Computed values

DFT (PBE) gives O substituting for N (site 1 of 3) in HfZr4N5 (C2/m) (1 in 15) a D(E) averaged from about 0.4 eV below to about 0.4 eV above E_F of 0.327 states/eV per atom. DFT (PBE) predicts that ordered Sr₀.₅Ca₀.₅Pb₃ (P4/mmm) (remark: doubtful) has a D(E) averaged from about 0.4 eV below to about 0.4 eV above E_F of 0.469 states/eV per atom. r2SCAN meta-GGA predicts that Mo-site W (site 2 of 2) in intermetallic Mo₃Ir (P4₂/mmc) (1-in-24 doping, with -1.2% equibiaxial strain parallel to (001)) (remark: doubtful: the cells may differ in a second way, such as a distortion that only some of them made, so their differences needn't come from the stated change) has a D(E) averaged from about 0.4 eV below to about 0.4 eV above E_F of 0.987 states/eV per atom. DFT-LDA predicts that a neutral Se-site vacancy in VWS₂Se₂ (P-6m2) (supercell size: 24 atoms) (remark: doubtful: the average over energy may be far from the value at the Fermi level itself, and can even change the other way) has a D(E) averaged from about 0.4 eV below to about 0.4 eV above E_F of 0.493 states/eV per atom. DFT (PBEsol) gives a neutral vanadium-on-Ir antisite defect in A15 IrV₃ (supercell size: 32 atoms) a D(E) averaged from about 0.4 eV below to about 0.4 eV above E_F of 0.806 states/eV per atom. DFT (PBE) predicts that ordered Hf₀.₃₇₅Ti₀.₆₂₅Si (Pm) has a D(E) averaged from about 0.4 eV below to about 0.4 eV above E_F of 0.360 states/eV per atom. vdW-DF-cx predicts that Ge-site As (site 1 of 3) in barium germanide (BaGe₅) (Imma) (5% As substitution) has a D(E) averaged from about 0.4 eV below to about 0.4 eV above E_F of 0.296 states/eV per atom. DFT (PBE) predicts that Al-site Si (site 2 of 2) in D022 vanadium trialuminide (1/27 substitution) has a D(E) averaged from about 0.4 eV below to about 0.4 eV above E_F of 0.307 states/eV per atom. r2SCAN meta-GGA predicts that Si-site Al (next to 4 Si and 8 Ti) in ordered TiSi₀.₇₅Ge₀.₂₅ (Fmmm) (16.7% Al substitution) has a D(E) averaged from about 0.4 eV below to about 0.4 eV above E_F of 0.558 states/eV per atom. optB88-vdW gives molybdenum rhenium sulfide (Mo₃ReS₈) (Imm2) a D(E) averaged from about 0.4 eV below to about 0.4 eV above E_F of 0.242 states/eV per atom. r2SCAN meta-GGA gives a neutral Ti-on-Nb antisite defect in titanium niobium carbide (TiNbC₂) (P4/mmm) (supercell size: 32 atoms) a D(E) averaged from about 0.4 eV below to about 0.4 eV above E_F of 0.278 states/eV per atom. BLYP gives bismuth vanadium sulfide (BiVS₄) (P-6m2) a D(E) averaged from about 0.4 eV below to about 0.4 eV above E_F of 0.693 states/eV per atom, a spin polarisation near the Fermi level of -9.10 % and a largest on-site spin moment of 0.790 μB. DFT (PBEsol) gives O-site N (site 6 of 8) in tungsten titanium molybdenum oxide (W₂TiMoO₈) (Cm) (12.5% N substitution) a D(E) averaged from about 0.4 eV below to about 0.4 eV above E_F of 0.202 states/eV per atom. rSCAN gives As-site Si in GaInNAs (Pmm2) (with 25% silicon and -2% equibiaxial strain parallel to (100) in the ordered crystal's frame) a D(E) averaged from about 0.4 eV below to about 0.4 eV above E_F of 0.139 states/eV per atom. DFT (PBEsol) gives S-site Cl (next to 3 Re) in Re₃MoS₄Te₄ (R3m) (1/8 substitution) a D(E) averaged from about 0.4 eV below to about 0.4 eV above E_F of 0.205 states/eV per atom. DFT (PBE) gives ordered Al₁.₅Ga₀.₅NAs (Cmm2) a D(E) averaged from about 0.4 eV below to about 0.4 eV above E_F of 0.157 states/eV per atom. revTPSS gives TaWTi6C8 (P2/m) a D(E) averaged from about 0.4 eV below to about 0.4 eV above E_F of 0.257 states/eV per atom. r2SCAN meta-GGA gives hafnium platinum silicide (HfPtSi₂) (Pmc2₁) (with -1.2% equibiaxial strain parallel to (010) in the ordered crystal's frame) (remark: doubtful: the average over energy may be far from the value at the Fermi level itself, and can even change the other way) a D(E) averaged from about 0.4 eV below to about 0.4 eV above E_F of 0.420 states/eV per atom. DFT (PBEsol) predicts that Ti7NbC4 (R3m) has a D(E) averaged from about 0.4 eV below to about 0.4 eV above E_F of 0.564 states/eV per atom. r²SCAN+rVV10 gives Cd substituting for V in CrVO3 (R3c) (1 in 8) a D(E) averaged from about 0.4 eV below to about 0.4 eV above E_F of 0.241 states/eV per atom, a spin polarisation near the Fermi level of -99.94 %, a total magnetization of the cell of 11 μB and a largest on-site spin moment of 2.346 μB. AM05 predicts that GeSiCSn (P3m1) has a D(E) averaged from about 0.4 eV below to about 0.4 eV above E_F of 0.089 states/eV per atom. DFT (PBEsol) gives intermetallic Sc₄AlRu₃ (Im-3m) a D(E) averaged from about 0.4 eV below to about 0.4 eV above E_F of 0.635 states/eV per atom, a G_H of 60.90 GPa, an E_VRH of 159.2 GPa, a maximum zone-centre phonon frequency ω_max of the modelled cell of 386.2 cm^-1, a ΔE_mix vs. Pm-3m ScRu and Pm-3m ScAl of -13.79 meV/atom and a Poisson's ratio (Voigt–Reuss–Hill average) of 0.307. DFT (PBEsol) gives HfTiVN3 (P-3m1) a D(E) averaged from about 0.4 eV below to about 0.4 eV above E_F of 0.518 states/eV per atom. vdW-DF-cx gives zirconium tungsten titanium selenide (Zr₂WTiSe₈) (P2/m) a D(E) averaged from about 0.4 eV below to about 0.4 eV above E_F of 0.477 states/eV per atom.